Simulation summary

Ru₅TaSc₄ in R3̄m, rhombohedral was studied in DFT-r2SCAN, where its K0 equals 174 GPa.
A (121̄)-oriented surface of In₅La₃O₁₂ in Pm, monoclinic was studied in DFT-r2SCAN, where its E_surf equals 1.1 J m⁻².
In experiments on ZnTe0.5Se0.5 (alloy, F-43m), the band gap is 2.3 eV. ordered ZnTe₀.₅Se₀.₅ in P4̄m2, tetragonal was studied in an optimally tuned hybrid with spin-orbit coupling, where its calculated E_gap equals 2.2 eV.
Within DFT-r2SCAN, In₅As₃S₃ in Pmm2, orthorhombic is found to have a shear modulus of elasticity of 16 GPa and a tensile modulus of 41 GPa.
Sr₃SbBr₃ in Pm3̄m, cubic was studied in r2SCAN's bands fitted to HSE06's (with spin-orbit coupling), where its Eg of the adopted band structure in HSE06 with spin-orbit interaction equals 2.07 eV.
Ti₄GeN₂ in Cmcm, orthorhombic was studied in DFT-PBEsol, where its heat of formation equals -1.4 eV per atom.
Within DFT-r2SCAN, CoFeZr₄ in I422, tetragonal is found to have a V/N of 19 Å³ per atom.
HfMgO₃ in R3c, rhombohedral was studied in DFT-HSE06, where its lattice contribution to the a-axis thermal conductivity at 300 K (HSE06 + BTE) equals 10.94 W m-1 K-1, its lattice thermal conductivity along the b axis at 300 K from the Boltzmann transport equation with HSE06 equals 10.94 W m-1 K-1, its lattice thermal conductivity along the c axis at 300 K (BTE, HSE06) equals 13.19 W m-1 K-1, its phonon mean free path at 50% cumulative lattice thermal conductivity at 300 K (BTE, HSE06) equals 67.8 nm, its HSE06-BTE average κ_lat at 300 K with no isotope scattering equals 11.79 W m-1 K-1 and its relative contribution of four-phonon processes to the scattering of heat-carrying modes at 300 K, from the Boltzmann transport equation with HSE06 equals 4.2 %.
Sc₅Sb₄S in I4/mmm, tetragonal was studied in DFT-r2SCAN, where its calculated E_gap equals 0.0 eV.
CoCu₂Sr₂O₂Se₂ in I4/mmm, tetragonal was studied in r2SCAN+rVV10, where its net magnetization equals 0.0 Bohr magnetons per atom.
Within r2SCAN+rVV10, Al₂ZnSi in P4/mmm, tetragonal is found to have a calculated E_gap of 0.0 eV.
The (11-3) surface of HfTi4N in C2/c was studied in DFT-PBEsol, where its E_surf equals 2.3 J m⁻².
Ba4Bi3O11 in Amm2 was studied in r2SCAN, with independent particles, where its thin-film extinction coefficient (k) at λ = 365 nm equals 0.52 and its n_film(365 nm) equals 2.18.
AuSr₂Sb in Fm3̄m, cubic was studied in DFT-HSE06, where its birefringence at 193 nm from the HSE06 band structure equals 0.000 and its HSE06 refractive index at 193 nm equals 1.82.
Within DFT-HSE06, MnBaPF in P4/nmm, tetragonal is found to have a calculated minimum direct band gap of 1.91 eV.
Li8TaO6 in P-1 was studied in HSE06, on the structure from r2SCAN, of the electrons alone, at long wavelengths, where its birefringence Δn equals 0.043 and its refractive index equals 1.815.